Calculated properties

Formula & Symmetry & Functional & Result \\
\hline
scandium cobalt arsenide (ScCoAs₂) & P4/nmm & r²SCAN & absorptive part of the interband relative permittivity at 3 eV 12; absorptive part of the interband relative permittivity at 5 eV 7.6 \\
CN₂S₃Y₆ & C2/m & r²SCAN & absorptive part of the interband relative permittivity at 3 eV 3.0; absorptive part of the interband relative permittivity at 5 eV 5.7 \\
lanthanum iridium gold nitride (La₈Ir₃Au₃N) & R3̄m & r²SCAN & absorptive part of the interband relative permittivity at 0.5 eV 66; absorptive part of the interband relative permittivity at 0.75 eV 42; absorptive part of the interband relative permittivity at 1 eV 29; absorptive part of the interband relative permittivity at 1.25 eV 23; absorptive part of the interband relative permittivity at 1.5 eV 16; absorptive part of the interband relative permittivity at 2 eV 8.0 \\
LaCu4Zn & F-43m & r²SCAN & absorptive part of the interband relative permittivity at 3 eV 14; absorptive part of the interband relative permittivity at 5 eV 8.2 \\